Simulation summary

Compound	Space group	System	Theory	Remark	Result
clean GaN(10-10) slab	-	surface Ga atom (bonded to 3 N, and to F of the adsorbate; 0.1 Å above the adsorbate-free surface's top heavy atom) beside reacted NF3 (split into N2 (with N from the slab, on Ga) and 3 × F (on Ga)), coverage 1.01 per nm²	r2SCAN+rVV10	other products may be lower	shortest Ga-N bond distance 1.85 angstrom; maximum Ga–N bond length 2.01 angstrom; Ga–F bond length to the adsorbate 1.78 angstrom
hexafluorobutadiene adsorbed on fluorinated rutile TiO2(110), with 5.2 terminal F and 5.2 bridging F per nm²	-	coverage 0.87 per nm², intact	r2SCAN+rVV10	the gap nearly closes, so it's sensitive to the cell and method; the surface is metastable, as it has a lower form	energy cost of deforming the surface to its adsorbed geometry 0.08 eV; E_def(adsorbate) 0.12 eV; interaction energy between the distorted adsorbate and distorted surface -0.75 eV; nonlocal vdW term of the adsorption energy -0.34 eV
individual Sr atom on a free-standing 1H-MoSe2 membrane with a defect cut from its upper face by removing one Mo and three Se atoms bonded to it	-	-	r2SCAN+rVV10	this method missed its lab check	Eb at the lowest-energy site, relative to the free atom (positive = bound) 4.40 eV; ETS − E_free atom for penetration through the sheet -2.91 eV; most favourable site energy per Sr atom relative to bulk Sr -2.42 eV; transition-state energy for passing through the sheet, relative to bulk Sr -0.93 eV; ΔE_min (ref. adatom on pristine sheet) -2.94 eV; transition-state energy for passing through the sheet, relative to an adatom on the pristine sheet -1.45 eV
amorphous indium zinc oxide with an atomic In:Zn ratio of 1:3	-	O atom (neighbours Zn at 1.91 Å (which has 4 O), Zn at 1.93 Å (4 O), In at 2.08 Å (4 O); 2.58 Å from the defect) at an O vacancy holding two H (charge 0; as two H on metals; the missing O was bonded to 3 In and 1 Zn; nearest metals In at 1.7 Å, Zn at 2.3 Å, In at 2.4 Å, In at 2.7 Å and In at 3.6 Å)	r2SCAN ΔSCF	not checked against measurements; a learned potential made the glass	XPS chemical shift ΔEb of the O 1s level relative to its mean in the defect-free film -0.99 eV
InGaZnO4 (R3m) with V on 11.1% of the Zn sites (1.4×10²¹ cm⁻³)	-	crystal with Ga and Zn in separate layers, periodic array of neutral dopants, at the undoped r2SCAN lattice, no spin-orbit coupling	TASK on r2SCAN geometries	not checked against measurements	calculated undoped host band gap 2.671 eV
HfO2 (hafnium oxide)	Pca21	defect pair of a Si dopant on a Hf site and a Sc dopant on a Hf site, in its lowest form at each charge	DD-r2SCAN	the pair may not be bound; not checked against measurements	ε(-3/-2) − Ev 5.95 eV; shift per unit pressure of the (-2/-3) defect level measured from the valence band edge, ET − EV 36 meV/GPa; pressure derivative of the (-2/-3) level depth below the conduction-band minimum -25 meV/GPa
Al	Fm-3m	randomly placed As atoms on Al sites, 2.9 per 100 lattice sites	DFT-PBEsol	-	calculated density 2.89 g cm⁻³; volume change relative to the perfect crystal with the same number of lattice sites (uncertainty at least 0.5 percentage points) 0.4 %
Si2Cl6 adsorbed on an α-cristobalite SiO2(101) slab carrying 4.9 F per nm²	-	coverage 0.61 per nm², intact	ωB97M-V//r2SCAN+rVV10	not checked against measurements	energy of adsorption, negative when adsorption is favorable -0.53 eV
amorphous Si2N2O with NH2, OH and NH surface densities of 1.7, 3.4 and 3.4 nm⁻², respectively	-	etch step (*N)(*O)2SiF + HF(g) → (*O)2SiF2 + *NH (HF breaking the Si-N back bond), at the Si that starts bonded to F at 1.59, O at 1.62, O at 1.62 and N at 1.70 Å, whose 1.70 Å bond breaks, 1.18 nm² cell	transition-state theory on HSE06-D3(BJ)//r2SCAN+rVV10	r2SCAN+rVV10 missed its lab check on barriers; its edge-sharing tetrahedra may be unusually reactive; one patch of a glass that a learned potential made; one site of one small amorphous model; the surface is metastable, as it has a lower form	log10 of the rate of passage through the TS in s⁻¹ per free site from the gas-phase reactant at 1 Torr and 250 °C -4.9; log10 of the rate of passage through the TS in s⁻¹ per free site from the gas-phase reactant at 1 Torr and 600 °C -1.9; log10 of the elementary-step rate constant in s⁻¹ from the adsorbed state at T = 25 °C -12.6; log10 of the elementary-step rate constant in s⁻¹ from the adsorbed state at T = 250 °C -1.7; log10 of the elementary-step rate constant in s⁻¹ from the adsorbed state at T = 600 °C 4.2
freestanding ZrO2 membrane with (-111) faces and 6 cation layers, derived from the monoclinic P21/c polymorph	-	with 2 H2O taken up on each face, doped with 2 N for O and 1 O vacancy per 44 Å² cell, dopants in the outermost cation layer	LDA on r2SCAN+rVV10 geometries	not checked against measurements	dopant solution energy referenced to NH3 (taken up) and H2O (released) 1.251 eV per N
MgO (magnesium oxide)	Fm-3m	Pt dopant on a Mg site, charge -1, spin 1/2, about D4h symmetry, nucleus: Mg with 6 O at 2.09 to 2.13 Å, 2.95 Å from the atom with the most spin, mean of 4 alike	DD-PBE0 on HSE06 geometries	the isotropic part lacks core polarization	A_iso(²⁵Mg) 0.63 MHz; b(²⁵Mg) = (A∥ − a)/2 -0.13 MHz
amorphous Ta2O5 surface with an OH density of 4.7 nm⁻²	-	reaction O-H* + O-Hf(NEtMe)3* → (O)2Hf(NEtMe)2* + HNEtMe (later ligand exchange; following O-H* + Hf(NEtMe)4 → O-Hf(NEtMe)3* + HNEtMe; the grafted Hf is bonded to one O and one OH of the surface), 1.27 nm² cell	r2SCAN+rVV10	this method missed its lab check on barriers; may be largely strain; one patch of a glass that a learned potential made	forward barrier from an intermediate state 0.08 eV; activation energy of the reverse reaction starting from the adsorbed products 1.22 eV; Ea,overall incl. desorption (largest energy increase from any state to a later one) 0.96 eV